DFT results

Q: What does rev-vdW-DF2 give for the band of the symmetric Si-H stretch of SiH3 bonded to Si (one mode per cell) at the reacting site before the step Si2H5* → SiH* + SiH4(g) (at two bonded surface atoms (Si-Si2H5 and Si-H)) on otherwise hydrogen-terminated Si(110) surface (1.3 nm² cell)?
A: The harmonic vibrational wavenumber ν̃ is 2132 cm-1.

Q: What does HSE06 at r2SCAN's lattice give for a substitutional carbon impurity at the silicon site paired with a substitutional phosphorus impurity at the silicon site (CSi–PSi) in α-quartz SiO$_{2}$ (charge +1, C1 symmetry, local vibrational mode: the highest of 4) (remark: its lab check passed, but had no case like this)?
A: The ω$_{harm}$ is 1576 cm-1.